DFT results

We ran r²SCAN on Ba6Ca6Mg(CO3)13 [#146] and found that its EFG Vzz (Mg) is 0.57 ×10²¹ V/m², its electric field gradient asymmetry η at the magnesium nucleus is 0.00, its Mg quadrupolar coupling magnitude is 2.72 MHz and its highest Mg NQR frequency is 0.817 MHz.
When Sc4Pd2AgZn [#166] is calculated with r²SCAN, the EFG Vzz (Zn) is 0.00 ×10²¹ V/m².
We ran r²SCAN on SrPdAl [#57] and found that its EFG Vzz (Sr) is -7.00 ×10²¹ V/m², its electric field gradient asymmetry η at the strontium nucleus is 0.20, its Sr quadrupolar coupling magnitude is 51.6 MHz, its highest Sr NQR frequency is 8.58 MHz, its EFG Vzz (Pd) is 8.93 ×10²¹ V/m² and its electric field gradient asymmetry η at the palladium nucleus is 0.03.
When Ba2SnGeN [#11] is calculated with r²SCAN+rVV10, the EFG Vzz (Sn) is -17.5 ×10²¹ V/m², the electric field gradient asymmetry η at the tin nucleus is 0.81, the EFG Vzz (Ge) is -5.49 ×10²¹ V/m², the electric field gradient asymmetry η at the germanium nucleus is 0.28, the Ge quadrupolar coupling magnitude is 26.0 MHz and the highest Ge NQR frequency is 4.31 MHz.